Computed values

Calculations on wurtzite GaN (space group No. 186) ((11-20) in-plane biaxial strain of +2.4%, no out-of-plane cell relaxation) with PBEsol yield a lowest Γ-point phonon frequency excluding acoustic modes (imaginary reported as negative) of 136.7 1/cm, an average electronic part of the relative permittivity of 6.223 and a n_avg (long-wavelength limit, mean over directions) of 2.494. When unstrained GaN (hexagonal, P63mc) is measured, the electronic permittivity is 5.35 (298 K). When unstrained GaN (wurtzite, P63mc) is measured, the refractive index is 2.33 (visible range).

Calculations on trigonal W3MoS2Se6 (space group No. 156) (-2.4% [11-20] uniaxial strain) with GFN1-xTB (tight binding) yield an atomic volume of 18 A^3/atom.

Calculations on Hf2Ta2TiSe10 (space group P3m1) with vdW-DF-cx yield an atomic volume of 23 A^3/atom.

With r²SCAN, we obtain for cubic AlSb (space group No. 216) a formation energy per atom of -0.3 eV/atom. As measured, AlSb (F-43m) has a formation enthalpy of -50.2 kJ/mol (cubic, 298 K).

With PBEsol, we obtain for Ba2HfPbO6 (space group P4/mmm) an electron effective mass of 0.19 m₀.

With PBE, we obtain for YSc2In2N5 (space group Imm2) (+1% uniaxial strain along [100]) an atomic volume of 13 A^3/atom.

With r²SCAN, we obtain for monoclinic In4GaBP6 (space group No. 8) (constrained to the In4GaBAs6 lattice) a mean NN distance of 2.416 Å.

Calculations on CuPt-type InGaAs2 with HSE06 yield a computed energy band gap of 0.2 eV. As measured, Ga0.5In0.5As (alloy, F-43m) has a band gap of 0.72 eV (polycrystal, 300 K, direct, n = 5e16 to 2.5e18 cm-3, photoconductivity).

Calculations on baddeleyite (ZrO2) (shear strain of +2.4% between the [010] and [001] directions) with rigid-ion Morse (force field) yield an energy difference ΔE with respect to the unstrained lattice of 3.205 meV atom⁻¹ and a shear stress of 3.626 GPa.

With PBE, we obtain for rhombohedral Hf2Si (space group No. 166) an atomic volume of 21 A^3/atom.

With PBE, we obtain for trigonal GaAlSb2 (space group No. 156) an a-axis length of 4.390 Å, a cell parameter along the c axis of 7.224 Å, a ρ of 4.687 g/cc and a mean NN distance of 2.692 Å.

With r²SCAN, we obtain for triclinic Ta3WC4 (space group No. 2) (C2/m-type order, 42% pairs of dissimilar atoms) a N(E) within ~0.4 eV of EF of 0.309 states/eV per atom and a total energy with respect to the C2/m configuration with 46% unlike-atom pairs of 6.760 meV atom⁻¹.